DFT results

Crystal & Symmetry & Theory & Calculated offset of the lowest direct gap above the band gap E$_g$ in a free-standing single layer [eV] & Monolayer ionization potential [eV] & Vacuum level difference across the freestanding monolayer [eV] & Calculated band gap increase from bulk to freestanding monolayer [eV] & Areal magnetization of an isolated monolayer [μB per nm²] \\
\hline
silicon monoselenide & Cmc2$_1$ & rev-vdW-DF2 & 0.04 & 5.07 & 0.00 & 0.18 & 0 \\